Computed values

Within PBE0-D3(BJ) on r2SCAN+rVV10 geometries, one Kr atom in a-LaAlO3 (at one cell's bottleneck, in a ring of 2 Al, 2 La and 4 O atoms, centred 2.11 Å from the nearest atom of the undisturbed glass, closest contact Kr to O 2.54 Å) (remark: not checked against measurements; a learned potential made the glass; bonds of the glass change; a lower path may be missing) is found to have an energy barrier for permeation from the gas phase to the highest saddle point on the most favourable path through the glass of 4.51 eV.
Within r2SCAN ΔSCF on r2SCAN+rVV10 geometries, a Ti atom (in C9H21O3Ti; bonded to 3 O, and to 2 O of the surface) of the adsorbed product of the step O-H* + Ti(OiPr)4 → O-Ti(OiPr)3* + iPrOH on amorphous HfO2 surface at a coverage of 6.7 OH per nm² (coverage 0.84 per nm²) (remark: its lab check passed, but had no case like this; one small patch, and a learned potential made the glass; its calibration, in a metal, may not carry over; the product may have lower forms; less sure for a transition metal in a compound) is found to have a Ti 2p3/2 core-level binding energy (CLBE, from the surface's pre-adsorption vacuum level, aligned to one measured peak) of 461.73 eV.
A C atom (in a molecule with no bond to the surface; bonded to 3 H and Al; one of 3 alike) of intact adsorbed Al2Me6 on α-Al2O3 (0001) (hydroxylated, bridging OH: 15.3 nm⁻²) (coverage 0.73 per nm²) was studied in PBEsol ΔSCF on r2SCAN+rVV10 geometries (remark: its lab check passed, but had no case like this; partly dissociated, with a bond stretched by over 18%), where its C 1s core-level binding energy (CLBE, from the surface's pre-adsorption vacuum level, aligned to one measured peak) equals 287.50 eV.
the gas-phase oxidative addition Ru(cod)(CO)2 + CH3OH → RuH(CH3O)(cod)(CO)2 (cod: 1,5-cyclooctadiene) was studied in transition-state theory with Eckart tunneling on ωB97M-V//ωB97X-D3(BJ) (remark: this method missed its lab check on rates; may be far slower at low pressure), where its decadic logarithm of the reaction rate constant in cm³ per molecule per second at 100 °C in the high-pressure limit equals -23.4, its decadic logarithm of the reaction rate constant in cm³ per molecule per second at 200 °C in the high-pressure limit equals -21.8, its decadic logarithm of the reaction rate constant in cm³ per molecule per second at 300 °C in the high-pressure limit equals -20.7 and its decadic logarithm of the reaction rate constant in cm³ per molecule per second at 400 °C in the high-pressure limit equals -19.8.
A free-standing 2.95 nm thick (001) film of NbAs in I41md (20 atomic layers, unlike faces with the top one Nb-terminated, with 8.3 O atoms/nm² adsorbed in an ordered layer on the top face, 300 K, current along the less conductive in-plane <100> axis, by projection on atomic spheres) was studied in r²SCAN, where its fraction of the ballistic conductance carried by surface states (more than 75% of their weight within 5 Å of the surface) equals 61 %.
Within r2SCAN+rVV10, Tm-doped monoclinic Hf0.5Zr0.5O2 (P21/c) with Tm on 6.25% of cation sites and charge-compensating vacancies on 1.56% of O sites (stress-free, one quasi-random Hf15Zr15Tm2O63 cell) (remark: not checked against measurements) is found to have an average high-frequency dielectric constant ε∞ of 4.65.
Within rev-vdW-DF2, the band of the Si-O stretch of OH bonded to Si (one mode per cell) at the reacting site after the step O-MoCl4* + H2S → O-MoCl3(SH)* + HCl (earlier: MoCl5 binds at O-H and loses Cl as HCl) on α-cristobalite SiO2(101) with a single-silanol density of 4.9 nm⁻² (1.6 nm² cell) (remark: such values missed their lab check in r2SCAN+rVV10; the product may have lower forms) is found to have a harmonic normal-mode frequency of 877 cm^-1.
A pair made of interstitial H and interstitial H (H_i–H_i) in A-type lanthanum(III) oxide (charge 0, C2h symmetry, atom: one of the defect's two H, with 1 H and 3 La as neighbours) was studied in r²SCAN, where its on-site force constant along the stiffest axis (all other atoms fixed) equals 33.7 eV/Å², its middle eigenvalue of the on-site force-constant matrix with all other atoms held fixed equals 1.67 eV/Å², its on-site force constant along the softest direction (all other atoms fixed) equals 1.51 eV/Å² and its ΔZPE (H − D, harmonic approximation) equals 64 meV.
the elementary step CCHCC(O)CH2CH2CC* + * → CH2C(O)CCHC* + CH2CC* on Ir(100) was studied in RPBE//rev-vdW-DF2 (remark: not checked against measurements), where its ΔEr (each adsorbed species calculated separately) equals -0.14 eV.
Rh(Me-amd)(CO) adsorbed on Si-terminated MnP-type RhSi(011) (axes b < a < c) precovered with 15.2 Si per nm² (1.58 nm² cell, Me-amd: N,N'-dimethylacetamidinate) was studied in r2SCAN+rVV10//rev-vdW-DF2 (remark: the same calculation in rev-vdW-DF2 missed its lab check on clean surfaces; the surface itself rearranges; an adsorbed state may be short-lived), where its E_form (ref. Rh(s), CH4(g), NH3(g), H2O(g), H2(g)) equals 3.80 eV and its weakening of adsorption relative to the clean surface (positive if weaker) equals -0.73 eV.
Within optB86b-vdW on r2SCAN geometries, Si migration by the vacancy mechanism in ScAl in Pm-3m (on Al's site, paired with a vacancy of Al) (remark: not checked against measurements; the whole cell distorts, so it may depend on the cell's size; an upper bound; activation energies built on it missed their lab check) is found to have a migration energy for three-dimensional diffusion of 2.54 eV and a highest saddle-point energy for solute jumps, relative to the most stable solute–vacancy pair of 2.18 eV.
Within r²SCAN, an O atom (bonded to 2 In and 2 Ga at 1.91 to 2.58 Å) in amorphous InGaO_x (In/Ga = 1/2) (defect-free, quenched sample 4) (remark: such values missed their lab check; a learned potential made the glass) is found to have a C_Q(¹⁷O) of 3.10 MHz and a quadrupolar asymmetry of 0.05.